Simulation summary

Ga2S3 (space group Cmc21) by r2SCAN+rVV10 => frequency of the highest phonon mode 430 cm⁻¹, highest long-wavelength LO phonon frequency ωLO 430 cm⁻¹, DOS-weighted average phonon frequency ωav 223 cm⁻¹, first-moment Debye temperature 427 K, widest gap in the phonon density of states 25 cm⁻¹, E_ZPE 41.4 meV/atom [experimental value: Ga2S3 (γ, F-43m): zone-centre LO phonon 10.8 THz (298 K, infrared reflectivity)]
HfP2 (space group Pnma), electrons by r2SCAN with spin–orbit coupling (remark: The undoped crystal's own electrons and holes change the coefficient by 10 μV/K or more up to 10²¹ per cm³ at 300 K, up to 10²¹ at 600 K and up to 10²¹ at 900 K, and the second set's often at heavier doping and lower temperature too. Those values hang on the overlap, and on giving electrons and holes the same relaxation time. r2SCAN can close a real gap. HSE06 gives these bands no gap) => Seebeck coefficient (1e+18 cm⁻³ doping, 900 K) -9 μV/K, Seebeck coefficient (1e+19 cm⁻³ doping, 900 K) -9 μV/K, Seebeck coefficient (1e+20 cm⁻³ doping, 900 K) -11 μV/K, Seebeck coefficient (1e+21 cm⁻³ doping, 900 K) -30 μV/K